Simulation summary

## low quartz (SiO₂), Vac_{O} center, charge -1, spin 1/2, about C1 symmetry, nucleus: O with 2 Si at 1.60 to 1.62 Å, 3.74 Å from the atom with the most spin
HSE06 results
remark: a lower, rearranged state exists
¹⁷O Fermi contact term: -9.11 MHz
A_dip(¹⁷O) (A∥ = A_iso + 2A_dip): -0.77 MHz
¹⁷O quadrupole coupling constant: -5.55 MHz
EFG asymmetry parameter η: 0.14
∫(ρ↑ − ρ↓) dV over the atom's Voronoi cell: 0.018 electrons
local s-channel spin population (PAW-sphere projection): 0.001 electrons

## monoclinic HfO₂, Oᵢ-Oᵢ pair, charge -1, spin 1/2, about C1 symmetry, nucleus: O with 2 O at 2.01 to 2.27 Å and 3 Hf at 2.09 to 2.36 Å, part of the defect and with the most spin
PBEsol on HSE06 geometries results
remark: this charge is never the stable one
¹⁷O Fermi contact term: -37.2 MHz
A_dip(¹⁷O) (A∥ = A_iso + 2A_dip): -81.4 MHz
¹⁷O quadrupole coupling constant: -6.63 MHz
∫(ρ↑ − ρ↓) dV over the atom's Voronoi cell: 0.506 electrons